r2SCAN+rVV10 run on (101) surface of α-cristobalite SiO2 with 4.9 Q³ silanols/nm², band of the umbrella of CH3 bonded to Si (3 modes per cell) at the reacting site before the step O-SiMe3* + AlMe2(OiPr) → O-AlMe(OiPr)* + SiMe4 (earlier: SiMe3(NMe2) binds at O-H and loses NMe2 as HNMe2), lateral cell size 1.6 nm² (remark: such values missed their lab check in r2SCAN+rVV10) finished: harmonic freq. (intensity-weighted avg.) = 1272 1/cm, harmonic frequency of the deuterated isotopologue (D replacing H) = 1013 1/cm